Computed values

- wurtzite Al0.67Sc0.33N doped with Be on 12.5% of cation sites and charge-compensated by vacancies on 4.17% of the N sites, fully relaxed, single Al26Sc16Be6N46 SQS: r2SCAN+rVV10 (remark: this method missed its lab check) ordinary component of the high-frequency dielectric tensor, E ⊥ c 5.07, out-of-plane optical dielectric constant (parallel to c) 5.38
- the gas-phase dissociative ionization e⁻ + AsH2(CF3) → AsH2⁺ + CF3 + 2 e⁻: PBE0-D3(BJ)//ωB97X-D3(BJ) (remark: not checked against measurements) 0 K thermochemical threshold energy 12.09 eV
- the gas-phase dissociative electron attachment e⁻ + CuH → Cu⁻ + H: B2GP-PLYP-D3(BJ)//ωB97X-D3(BJ) (remark: not checked against measurements) 0 K thermochemical threshold energy 1.53 eV
- a-InGaZnO (In:Ga:Zn = 2:1:3), Zn atom (bonded to 5 O; 2.99 Å from the defect) at interstitial H (charge -1; as H on metal; nearest metals Zn at 1.6 Å, Zn at 1.9 Å, Zn at 2.1 Å, Zn at 2.3 Å and Zn at 3.0 Å): DFT (r2SCAN) (remark: such values missed their lab check; a learned potential made the glass; usually not the lowest form at this charge) ⁶⁷Zn C_Q -17.1 MHz, quadrupole asymmetry parameter η 0.60
- wurtzite AlN [P63mc], Mg interstitial defect, q = +2, w/o free-carrier scattering, directional avg.: PBEsol (partly with r2SCAN force constants) + T-matrix and Boltzmann transport (remark: the same calculation in r2SCAN missed its lab check on dopants that give free carriers; the defect's scattering is probably a little low) defect concentration nd that lowers κL by 10% at room temperature 7.5e+18 cm^-3, defect concentration nd that lowers κL by 50% at room temperature 1.1e+20 cm^-3
- wurtzite GaN with Li on 4.17% of the cation sites and Zr on 8.33% of the cation sites, stress-free, one quasi-random Ga42Zr4Li2N48 cell, lowest unconstrained path found for polarization reversal in 48 formula units: r2SCAN+rVV10 (remark: not checked against measurements) ferroelectric switching energy barrier 95.0 meV per formula unit
- Σ3 (112)[1-10] symmetric tilt grain boundary in fluorite NiSi2: DFT (r2SCAN) (remark: not checked against measurements) specific grain boundary energy 0.637 J m⁻², area-normalised excess volume 0.15 Å
- gas-phase reaction Nb((CH3)3CN)(N(CH3)2)3 → NbH((CH3)3CN)(N(CH3)2)2 + CH3NCH2: PBE0-D3(BJ) (remark: not checked against measurements) enthalpy change for the reaction at 298 K 188.2 kJ/mol, entropy change on reaction at a temperature of 298 K and a pressure of 1 bar 176 J/(mol K)
- (0001) surface of β-Si3N4 covered by 6.0 NH2 and 6.0 NH per nm², reaction N-H* + GaMe3 → N-GaMe2* + CH4 (first ligand exchange), 1.50 nm² surface cell: transition-state theory on ωB97M-V//r2SCAN+rVV10 (remark: r2SCAN+rVV10 missed its lab check on barriers) log10 of the surface reaction rate constant in s⁻¹, starting from the adsorbed state, at 300 °C -0.1, log10 of the surface reaction rate constant in s⁻¹, starting from the adsorbed state, at 400 °C 1.8
- (001)Si/SiO2 structure (model no. 3), Si atom (bonded to 1 H at 1.59 Å and 3 Si at 2.31 to 2.33 Å; bonded to the added H; 7.4 Å into the Si from the interface) at interstitial H (charge +1; 8.3 Å into the Si from the interface) in a stack: HSE06 ΔSCF (remark: atoms' shifts narrowly missed their lab check; one small model of the interface; the frozen core made Si's shifts 12% too large in test molecules) ΔBE(Si 2p) vs. the interior mean of defect-free Si 1.07 eV
- InGaZnO4 in a low-density amorphous state at 5.53 g/cm³, Zn atom (bonded to 4 O; to 5 O without the defect; 2.61 Å from the defect) at an O vacancy holding one H (charge +1; as H on metal; the missing O was bonded to 1 In, 1 Ga and 2 Zn; nearest metals Ga at 1.9 Å, Zn at 2.0 Å, In at 2.3 Å, Zn at 2.6 Å and Ga at 3.5 Å): DFT (r2SCAN) (remark: not checked against measurements; a learned potential made the glass; without the cell's charged background, about 0.2 eV higher per unit of positive charge; with the core hole its sign may differ) initial-state Zn 1s core-level binding energy shift relative to the Zn average in the defect-free film 0.26 eV, initial-state Zn 1s core-level binding energy shift relative to the same atom in the defect-free structure 0.37 eV
- interstitial Ir in amorphous Si3N4, charge state +1, averaged over cells: HSE06 on r2SCAN geometries (remark: not checked against measurements; a learned potential made the glass; the guest binds to a flaw of the glass in some cells; a lower path may be missing) migration energy barrier to a distance of 10 Å, referenced to the lowest site 3.95 eV
- gas-phase EI fragmentation pathway InF2(OH) + e⁻ → [InF2]⁺ + OH + 2e⁻: CCSD(T)//ωB97X-D3(BJ) (remark: not checked against measurements) 0 K thermochemical threshold energy 12.50 eV
- pristine MgO(100), surface Mg atom (bonded to 5 O; 2.2 Å below the adsorbate-free surface's top heavy atom) beside intact adsorbed ZrCl4, adsorption density 0.71 nm⁻²: r2SCAN on r2SCAN+rVV10 geometries (remark: a bond of the surface opens) Mg Bader charge (ground state) 1.66 e, final-state partial charge on Mg from Bader analysis, including the charge of the core hole 2.26 e
- polar Pca2₁ phase of HfO2 with 6.25 cat.% La and compensating vacancies on 1.56% of O sites, fully relaxed, single Hf30La2O63 SQS: DFT-PBEsol (remark: not checked against measurements) lattice parameter a 5.259 Å, b-axis lattice parameter 5.044 Å, c-axis lattice constant 5.088 Å
- Si(110)-Cl surface, reaction SiH4(g) + Cl* → H* + SiH3Cl(g) (exchange with a surface group; the two bonds swap partners) at a surface Si atom, 1.25 nm² surface cell: rev-vdW-DF2//r2SCAN+rVV10 (remark: not checked against measurements; includes the strain of a crowded layer) adsorption energy prior to reaction, negative for binding -0.16 eV, reaction energy after desorption of the gaseous product, relative to the separated reactants -0.46 eV, pre-desorption reaction energy, from separated reactants to adsorbed products -0.70 eV, energy cost of desorbing the gaseous product from the surface 0.24 eV
- gaseous SiF3(OPh), name: trifluoro(phenoxy)silane: ωB97M-V without VV10//ωB97X-D3(BJ) permanent dipole moment 2.18 D
- non-crystalline SiO2 with 4.1 surface OH groups per square nanometer, reaction [C6H4N3]* + MoO2Cl2 → Cl* + [C6H4N3]MoO2Cl at a full inhibitor layer of benzotriazole (bound by benzotriazole + OH* → C6H4N3* + H2O; 2.1 per nm²), 1.45 nm² supercell: rev-vdW-DF2//r2SCAN+rVV10 (remark: not checked against measurements; one patch of a glass that a learned potential made; the slab has a lower form) energy change of reaction from isolated reactants to adsorbed products -0.15 eV, overall energy change of reaction from isolated reactants to isolated products 0.61 eV
- Cr-doped tetragonal (P42/nmc) ZrO2 with Cr on 6.25% of cation sites and compensating vacancies on 1.56% of O sites, fully relaxed, single Zr30Cr2O63 SQS: DFT (r2SCAN) (remark: not checked against measurements) average high-frequency dielectric constant ε∞ 5.06
- pristine Ir(111), C atom (in C2H5; bonded to 3 H and C) of reacted ZnEt2 (split into C2H5Zn (on Ir) and C2H5 (on Ir)), adsorption density 0.98 nm⁻²: PBEsol ΔSCF on r2SCAN+rVV10 geometries (remark: not checked against measurements; other products may be lower) C 1s binding energy shift relative to C bonded to 3 H and C in gas-phase diethylzinc, after adding the work function of the adsorbate-free surface -1.30 eV
- the reaction C2H4* → CH2CH* + H* on Ru(10-11): rev-vdW-DF2 C-H bond length in the transition state (breaking bond) 1.53 Å, ν‡ (magnitude of the imaginary frequency, fixed slab) 896 1/cm, total net Bader charge of the adsorbed species in the TS geometry -0.46 e, ZPE correction to Ea,fwd -0.14 eV
- amorphous oxide of In and Zn in the atomic ratio 2:1, In atom (neighbours O at 2.10, 2.14, 2.18, 2.30 and 2.50 Å; H at 1.83 Å; nearest metal In at 3.17 Å; 1.83 Å from the defect) at an O vacancy holding two H (charge +2; as one H on metal and a hydroxyl; the missing O was bonded to 4 In; nearest metals In at 2.1 Å, In at 2.2 Å, In at 2.7 Å, In at 3.1 Å and In at 3.5 Å): HSE06 on r2SCAN geometries (remark: such values missed their lab check, which had only other elements; a learned potential made the glass) indium-115 quadrupolar coupling C_Q 373 MHz, quadrupole asymmetry parameter η 0.21
- H-terminated Si0.5Ge0.5(100)-(2×1) with one H per dimer atom, etch step H2O2(g) → H2O (near the surface, with no covalent bond to it) + O (on the site's neighbour Si and a further Ge), with the surface's Si-Ge parted (the first reaction of H2O2 near the Si-Si back bond of (*Ge)(*GeH)(*Si)SiH), at a site with one Si that starts bonded to Si at 2.36, Si at 2.36, Si at 2.39 and Ge at 2.41 Å, 1.22 nm² cell: r2SCAN+rVV10 (remark: this method missed its lab check on barriers; another bond may react more easily; one random arrangement of the alloy) activation energy from the adsorbed state 0.70 eV, transition-state energy minus the sum of the isolated reactant energies 0.39 eV, backward barrier 4.63 eV, effective barrier (largest energy rise from an earlier to a later state along the pathway) 0.70 eV
- solid Al2(NHtBu)2(NMe2)4, molecular solid crystallizing in P21/c, primitive cell containing 2 formula units: rev-vdW-DF2 calculated density 1.117 g/cm3, unit-cell length along the unique axis 15.509 Å